DFT results

| Compound | Case | Method | Remark | Result |
|---|---|---|---|---|
| clean copper (111) surface | reaction Ru(EtCp)2 → C14H17Ru* + H* (by C-H scission; Ru(EtCp)2 = bis(ethylcyclopentadienyl)ruthenium) at a full inhibitor layer of 1-hexyne (bound by BuCCH → C6H9* + ½ H2; 6.1 per nm²), less one molecule per cell,, 1.48 nm² supercell, gas pressure 10 Pa | transition-state theory on r2SCAN+rVV10 | not checked against measurements; the inhibitors move aside, over an unknown barrier; with estimated vibrations | Ea(from adsorbed state, 250 °C) in the Arrhenius rate law 2.16 eV; log10 A (s⁻¹), reaction from the adsorbed state, 250 °C 13.9; log10 of the rate constant from the adsorbed state in s⁻¹ at 250 °C -7.0; log10 of the backward rate constant (s⁻¹) at 250 °C 5.9; log10 of the reactive sticking probability at 250 °C -19.2 |
| a-Si₃N₄ with 4.3 NH₂/nm² and 4.3 NH/nm² | reaction Ru(dmbd)(CO)3 → RuC9H10O3(NH2)* (in which the surface's Si-N bond parts, with what it took from the surface in brackets; Ru(dmbd)(CO)3 = tricarbonyl(2,3-dimethylbutadiene)ruthenium) at a full inhibitor layer of acetic acid (bound by AcOH + NH2* → C2H3O2* + NH3; 4.3 per nm²), less one molecule per cell,, 1.16 nm² supercell, gas pressure 10 Pa | transition-state theory on optB88-vdW//r2SCAN+rVV10 | not checked against measurements; an unconfirmed saddle; its edge-sharing tetrahedra may be unusually reactive; one patch of a glass that a learned potential made; the slab has a lower form; with estimated vibrations | Ea(from adsorbed state, 250 °C) in the Arrhenius rate law 1.73 eV; log10 of the rate constant from the adsorbed state in s⁻¹ at 250 °C -5.2; log10 of the backward rate constant (s⁻¹) at 250 °C -1.6; log10 of the reactive sticking probability at 250 °C -15.6 |
| amorphous Al2O3 with 7.2 OH per nm² | reaction O-H* + WF6 → O-WF5* + HF at a full inhibitor layer of acetic acid (bound by AcOH + OH* → C2H3O2* + H2O; 5.4 per nm²), 1.11 nm² cell, gas at 10 Pa | transition-state theory on ωB97M-V//r2SCAN+rVV10 | not checked against measurements; an unconfirmed saddle; one patch of a glass that a learned potential made; the reference layer relaxed to a lower form; the slab has a lower form; with estimated vibrations | Ea(from adsorbed state, 400 °C) in the Arrhenius rate law 2.59 eV; log10 of the rate constant from the adsorbed state in s⁻¹ at 400 °C -6.1; log10 of the reactive sticking probability at 400 °C -20.9 |
| bare Ru(0001) | reaction HfCl4 → HfCl3* + Cl* at a full inhibitor layer of bis(dimethylamino)dimethylsilane (bound by SiMe2(NMe2)2 → SiC6H17N2* + ½ H2; 1.9 per nm²), less one molecule per cell,, 1.57 nm² cell, gas at 10 Pa | transition-state theory on r2SCAN+rVV10 | not checked against measurements; with estimated vibrations | Ea(from adsorbed state, 250 °C) in the Arrhenius rate law 0.28 eV; log10 A (s⁻¹), reaction from the adsorbed state, 250 °C 13.1; log10 of the rate constant from the adsorbed state in s⁻¹ at 250 °C 10.4; log10 of the backward rate constant (s⁻¹) at 250 °C 12.6; log10 of the gross forward rate per site in s⁻¹ at 250 °C, not corrected for the reverse reaction 4.1 |
| methylated amorphous SiO₂ as a model for SiOCH, with 2.8 Si–CH₃ nm⁻² and 1.4 OH nm⁻² | reaction C-H* + RuO4 → C-(RuO4·H)*, 1.45 nm² supercell, gas pressure 10 Pa | transition-state theory on HSE06-D3(BJ)//r2SCAN+rVV10 | r2SCAN+rVV10 missed its lab check on sticking probabilities; a lower, reacted state exists; one patch of a glass that a learned potential made; the slab may have a lower form | Ea(from adsorbed state, 250 °C) in the Arrhenius rate law 1.18 eV; log10 of the rate constant from the adsorbed state in s⁻¹ at 250 °C 0.1; log10 of the backward rate constant (s⁻¹) at 250 °C -12.3; log10 of the reactive sticking probability at 250 °C -9.7 |
| clean molybdenum (110) surface | reaction PhCOOH → C7H5O2* + H* (by O-H scission; PhCOOH = benzoic acid), 1.12 nm² supercell, gas pressure 10 Pa | transition-state theory on r2SCAN+rVV10 | this method missed its lab check on sticking probabilities | Ea(from adsorbed state, 250 °C) in the Arrhenius rate law 0.50 eV; log10 A (s⁻¹), reaction from the adsorbed state, 250 °C 12.9; log10 of the rate constant from the adsorbed state in s⁻¹ at 250 °C 8.1; log10 of the backward rate constant (s⁻¹) at 250 °C -1.8; log10 of the reactive sticking probability at 250 °C 0.0 |
| clean tungsten (110) surface | reaction MoF6 → MoF5* + F* at a full inhibitor layer of butanethiol (bound by BuSH → C4H9* + S* + ½ H2; 2.7 per nm²), 1.48 nm² supercell, gas pressure 10 Pa | transition-state theory on r2SCAN+rVV10 | not checked against measurements; a higher saddle may lie on the way; an unconfirmed saddle; its electronic state is in doubt; the inhibitors move aside, over an unknown barrier; with estimated vibrations | Ea(from adsorbed state, 400 °C) in the Arrhenius rate law 0.26 eV; log10 A (s⁻¹), reaction from the adsorbed state, 400 °C 13.2; log10 of the rate constant from the adsorbed state in s⁻¹ at 400 °C 11.3; log10 of the backward rate constant (s⁻¹) at 400 °C 10.0; log10 of the gross forward rate per site in s⁻¹ at 400 °C, not corrected for the reverse reaction 4.1 |
| a-HfO₂ with a surface OH coverage of 6.7 per nm² | reaction [C6H6N]* + Hf(MeCp)2Me2 → Me* + [C6H6N]Hf(MeCp)2Me (Hf(MeCp)2Me2 = dimethylbis(methylcyclopentadienyl)hafnium) at a full inhibitor layer of aniline (bound by aniline + OH* → C6H6N* + H2O; 4.2 per nm²), less one molecule per cell,, 1.19 nm² supercell, gas pressure 10 Pa | transition-state theory on optB88-vdW//r2SCAN+rVV10 | not checked against measurements; from a constrained structure, not a true saddle; one patch of a glass that a learned potential made; with estimated vibrations | Ea(from adsorbed state, 250 °C) in the Arrhenius rate law 1.75 eV; log10 of the rate constant from the adsorbed state in s⁻¹ at 250 °C -5.5; log10 of the backward rate constant (s⁻¹) at 250 °C -1.4; log10 of the reactive sticking probability at 250 °C -14.9 |